Computed values

Calculations on Sc at the fcc Cu Σ17(410)[001] symmetric tilt grain boundary (one impurity atom per 0.79 nm²) with PBEsol (remark: the same calculation in r2SCAN missed its lab check) yield a solute segregation energy to the lowest-energy site from a substitutional site in bulk Cu (negative if bound) of -1.49 eV.

With RPBE+D4, we obtain for Ti at the coherent interface of Cu(111) with two sheets of h-BN (one solute atom per 0.66 nm², matched at 1:1 surface cells, rotated by 0°, BN strained by 0.7% and 0.7%) (remark: not checked against measurements; an idealized interface, with no sites tried inside the BN) a solute segregation energy to the lowest-energy site from a substitutional site in bulk Cu (negative if bound) of -0.17 eV.

With r2SCAN, we obtain for Au segregant at the N-terminated Cu(111)/WC-type TaN(0001) coincidence interface (area per solute 0.66 nm², supercell with 4:3 surface cells, rotation angle 30°, in-plane strains in TaN of -0.6% and -0.6%) (remark: not checked against measurements; an idealized interface, with no sites tried inside the TaN) a solute segregation energy to the lowest-energy site from a substitutional site in bulk Cu (negative if bound) of -0.02 eV.

Calculations on In segregated to the coincidence interface between Cu(111) and Al-terminated wurtzite AlN(0001) (area per solute 0.72 nm², supercell with 13:9 surface cells, rotation angle 13.9°, in-plane strains in AlN of -2.2% and -2.2%) with PBEsol (remark: not checked against measurements; an idealized interface, with no sites tried inside the AlN) yield a solute segregation energy to the lowest-energy site from a substitutional site in bulk Cu (negative if bound) of -0.17 eV.

Calculations on nickel at the coincidence-lattice interface between the (001) faces of Cu and TiN (Cu replaced by a solute atom 3.2 Å from the interface, coverage one solute per 0.83 nm², 13 and 9 surface cells matched, relative rotation 33.7°, TiN strained 1.5% and 1.5%) with r2SCAN (remark: not checked against measurements; an idealized interface, with no sites tried inside the TiN) yield a solute binding energy relative to a substitutional site in bulk Cu, negative if bound of 0.02 eV.

With r2SCAN, we obtain for Ti at the coincidence-site interface formed by joining Cu(111) to W(110) (Cu site, d = 3.1 Å from interface, 1.11 nm²/solute atom, surface cells 10:8, twist θ = 5.3°, ε(W) = -0.3% and -2.3%) (remark: not checked against measurements; an idealized interface, with no sites tried inside the W) a solute binding energy relative to a substitutional site in bulk Cu, negative if bound of -0.17 eV.

Calculations on F at the coincidence interface of Cu(111) with Al-terminated α-Al2O3(0001) (one solute atom per 0.72 nm², matched at 13:4 surface cells, rotated by 13.9°, Al2O3 strained by -4.2% and -4.2%) with RPBE (remark: not checked against measurements; an idealized interface, with no sites tried inside the Al2O3; the cell's two interfaces act on each other across the thin layer) yield a solute segregation energy to the lowest-energy site from a substitutional site in bulk Cu (negative if bound) of -2.46 eV.

With r2SCAN, we obtain for F at the coincidence-site interface formed by joining Cu(111) to Ti(0001) (solute coverage 1 atom per 0.66 nm², 4:3 coincidence cell, 30° rotation, Ti strained -0.6% and -0.6%) (remark: not checked against measurements; an idealized interface, with no sites tried inside the Ti) a solute segregation energy to the lowest-energy site from a substitutional site in bulk Cu (negative if bound) of -2.42 eV.

With RPBE, we obtain for Zn-segregated Cu(111)/3C-SiC(-1-1-1) coincidence interface, C-terminated (area per solute 0.72 nm², supercell with 13:9 surface cells, rotation angle 13.9°, in-plane strains in SiC of -1.4% and -1.4%) (remark: not checked against measurements; an idealized interface, with no sites tried inside the SiC) a solute segregation energy to the lowest-energy site from a substitutional site in bulk Cu (negative if bound) of -0.07 eV.

Calculations on Ca segregant at the coincidence interface between Cu(111) and β-Si3N4(0001) (solute replacing the most compressed Cu atom, one per 0.50 nm², 9:1 surface-cell coincidence, 0° rotation, strain on Si3N4 -0.3% and -0.3%) with r2SCAN (remark: not checked against measurements; an idealized interface, with no sites tried inside the Si3N4) yield a solute binding energy relative to a substitutional site in bulk Cu, negative if bound of 0.36 eV.

Calculations on Y at the coincidence-type interphase boundary between (111)-oriented Cu and (0001)-oriented, Ta-terminated trigonal Ta2N (most open Cu site substituted (one solute per 0.72 nm²), 13:9 commensurate cells, misorientation 13.9°, Ta2N strains -1.2% and -1.2%) with r2SCAN (remark: not checked against measurements; an idealized interface, with no sites tried inside the Ta2N) yield a solute binding energy relative to a substitutional site in bulk Cu, negative if bound of 0.24 eV.